Calculated properties

| Compound | Symmetry | Case | Theory | Remark | Result |
|---|---|---|---|---|---|
| ZrSiO4 | I41/amd | interstitial N, with the pure elements as reservoirs | rev-vdW-DF2 with HSE06 band edges | a lower state may be missing; not checked against measurements | defect formation energy at mid-gap 4.76 eV; preferred defect charge q with the electron chemical potential at mid-gap -1 e |
| zinc blende ZnS | - | Cr replacing Zn, chemical potentials referenced to the elemental phases | r²SCAN with HSE06 band edges | not checked against measurements | defect formation energy at mid-gap 1.06 eV; preferred defect charge q with the electron chemical potential at mid-gap 0.00 e |
| cubic Al4Sb3As | P-43m | Zn at an interstitial site, ordered alloy, chemical potentials referenced to the elemental phases | r²SCAN+rVV10 with HSE06 band edges | a lower state may be missing; not checked against measurements | defect formation energy at mid-gap 1.49 eV; preferred defect charge q with the electron chemical potential at mid-gap 1 e |
| cubic InAl3As4 | P-43m | vanadium replacing In, ordered alloy, chemical potentials referenced to the elemental phases | rev-vdW-DF2 with HSE06 band edges | not checked against measurements | defect formation energy at mid-gap 1.07 eV; preferred defect charge q with the electron chemical potential at mid-gap 0.00 e |
| α-arsenic tritelluride | - | Pd replacing As, Wyckoff position 4i, 6-fold coordinated by Te at 2.87 Å on average, Δμi = 0 for all elements (elemental references) | rev-vdW-DF2 with HSE06 band edges | not checked against measurements | defect formation energy at mid-gap -0.51 eV; preferred defect charge q with the electron chemical potential at mid-gap 1 e |
| wurtzite beryllia | P63mc | Ag replacing Be, chemical potentials referenced to the elemental phases | rev-vdW-DF2 with HSE06 band edges | not converged with the cell's size; not checked against measurements | defect formation energy at mid-gap 8.01 eV; preferred defect charge q with the electron chemical potential at mid-gap -1 e |
| tetragonal Al2SbAs | P-4m2 | Te replacing Sb, ordered alloy, chemical potentials referenced to the elemental phases | HSE06 | not checked against measurements | defect formation energy at mid-gap -0.39 eV; preferred defect charge q with the electron chemical potential at mid-gap 1 e; formation energy (charge +1, Fermi level at VBM) -1.06 eV |
| monoclinic BiSbTe3 | P2/m | Ga replacing Sb, ordered alloy, chemical potentials referenced to the elemental phases | r²SCAN+rVV10 with HSE06 band edges | an unsure finite-size correction; not checked against measurements | defect formation energy at mid-gap -0.02 eV; preferred defect charge q with the electron chemical potential at mid-gap 0.00 e |
| luzonite Ga3AlAs4 | P-43m | W at an interstitial site, ordered alloy, chemical potentials referenced to the elemental phases | r²SCAN with HSE06 band edges | a lower state may be missing; not checked against measurements | defect formation energy at mid-gap 4.79 eV; preferred defect charge q with the electron chemical potential at mid-gap 1 e |
| antiferroelectric PZO | - | P at an interstitial site, chemical potentials referenced to the elemental phases | r²SCAN with HSE06 band edges | a lower state may be missing; an unsure finite-size correction; not checked against measurements | defect formation energy at mid-gap 1.17 eV; preferred defect charge q with the electron chemical potential at mid-gap 5 e |
| orthorhombic yttrium trifluoride | - | Ca replacing Y, chemical potentials referenced to the elemental phases | HSE06 | a lower state may be missing; a hybrid suits this metal reservoir poorly; not checked against measurements | defect formation energy at mid-gap 2.37 eV; preferred defect charge q with the electron chemical potential at mid-gap -1 e; formation energy (charge +1, Fermi level at VBM) 6.09 eV; formation energy (charge 0, Fermi level at VBM) 6.44 eV; formation energy (charge -1, Fermi level at VBM) 7.49 eV |
| rhombohedral LAO | - | Sr replacing La, chemical potentials referenced to the elemental phases | r²SCAN with HSE06 band edges | not checked against measurements | defect formation energy at mid-gap 1.93 eV; preferred defect charge q with the electron chemical potential at mid-gap -1 e |
| cadmium telluride | - | Ge replacing Te, chemical potentials referenced to the elemental phases | r²SCAN+rVV10 with HSE06 band edges + a polaron self-interaction correction | not checked against measurements | defect formation energy at mid-gap 3.15 eV; preferred defect charge q with the electron chemical potential at mid-gap -1 e |
| CuAu-ordered GaAlAs2 | P-4m2 | interstitial Pt, an ordered alloy, with the pure elements as reservoirs | rev-vdW-DF2 with HSE06 band edges | a lower state may be missing; not checked against measurements | defect formation energy at mid-gap 1.63 eV; preferred defect charge q with the electron chemical potential at mid-gap 0.00 e |
| HfZrO4 | P21 | Sr on Hf's site, an ordered alloy, with the pure elements as reservoirs | rev-vdW-DF2 with HSE06 band edges | not checked against measurements | defect formation energy at mid-gap 3.77 eV; preferred defect charge q with the electron chemical potential at mid-gap -2 e |
| hafnon (hafnium orthosilicate) | - | Ag replacing Si, chemical potentials referenced to the elemental phases | rev-vdW-DF2 with HSE06 band edges | not converged with the cell's size; not checked against measurements | defect formation energy at mid-gap 10.64 eV; preferred defect charge q with the electron chemical potential at mid-gap -2 e |
| 2H-molybdenum ditelluride | - | Sn replacing Mo, chemical potentials referenced to the elemental phases | rev-vdW-DF2 with HSE06 band edges | not checked against measurements | defect formation energy at mid-gap 2.78 eV; preferred defect charge q with the electron chemical potential at mid-gap -1 e |
| rhombohedral molybdenum disulphide | - | Gd replacing Mo, chemical potentials referenced to the elemental phases | rev-vdW-DF2 with HSE06 band edges | the guest's 4f shell is frozen; not checked against measurements | defect formation energy at mid-gap 0.72 eV; preferred defect charge q with the electron chemical potential at mid-gap -1 e |
| C-type dysprosia | - | Fe replacing Dy, substitutional 8a site bonded to 6 O, mean bond length at the site 2.28 Å, atoms exchanged with the pure elemental phases | HSE06 | a hybrid suits this metal reservoir poorly; the guest's 4f shell is frozen; not checked against measurements | defect formation energy at mid-gap 5.36 eV; preferred defect charge q with the electron chemical potential at mid-gap 0.00 e; formation energy (charge +3, Fermi level at VBM) 3.72 eV; formation energy (charge +2, Fermi level at VBM) 3.77 eV; formation energy (charge +1, Fermi level at VBM) 4.42 eV; formation energy (charge 0, Fermi level at VBM) 5.36 eV |
| ordered inverse spinel zinc orthostannate | P4122 | Na replacing Sn, chemical potentials referenced to the elemental phases | r²SCAN with HSE06 band edges | not checked against measurements | defect formation energy at mid-gap 5.89 eV; preferred defect charge q with the electron chemical potential at mid-gap -1 e |
| cubic scandia | - | Er replacing Sc, Wyckoff 24d, CN = 6 (O), d_avg = 2.12 Å, μi = μi(elemental phase) | rev-vdW-DF2 with HSE06 band edges | the guest's 4f shell is frozen; not checked against measurements | defect formation energy at mid-gap 0.47 eV; preferred defect charge q with the electron chemical potential at mid-gap 0.00 e |
| trigonal tellurium | P3121 | substitutional Bi, chemical potentials referenced to the elemental phases | r²SCAN+rVV10 with HSE06 band edges | an unsure finite-size correction; not checked against measurements | defect formation energy at mid-gap -0.01 eV; preferred defect charge q with the electron chemical potential at mid-gap -1 e |
| monoclinic arsenic selenide | P21/c | Co replacing As, 4e site, 3 × Se at avg. 2.42 Å, all Δμ = 0 vs. the pure elements | r²SCAN+rVV10 with HSE06 band edges | not checked against measurements | defect formation energy at mid-gap 0.63 eV; preferred defect charge q with the electron chemical potential at mid-gap -1 e |
| B-niobium(V) oxide | C2/c | La replacing Nb, chemical potentials referenced to the elemental phases | HSE06 | a hybrid suits this metal reservoir poorly; not checked against measurements | defect formation energy at mid-gap 1.87 eV; preferred defect charge q with the electron chemical potential at mid-gap -2 e; formation energy (charge +2, Fermi level at VBM) -0.30 eV; formation energy (charge +1, Fermi level at VBM) 1.09 eV; formation energy (charge 0, Fermi level at VBM) 2.54 eV; formation energy (charge -2, Fermi level at VBM) 5.95 eV |